Calculated properties

beta-plumbous fluoride / RPBE / lowest zone-center optical phonon frequency (negative if imaginary): 68.07 cm-1
ZrTiTe4, sheet, +2.4% biaxial strain in its plane / PBEsol (remark: doubtful) / lowest zone-center optical phonon frequency (negative if imaginary): -118.6 cm-1
PbTi2SnO6 [P4/mmm] / SevenNet-l3i5 (machine-learned potential) / lowest zone-center optical phonon frequency (negative if imaginary): -198.8 cm-1
KLaO₂ [R3̄m] / PET-OMat-S (machine-learned potential) / lowest zone-center optical phonon frequency (negative if imaginary): 82.61 cm-1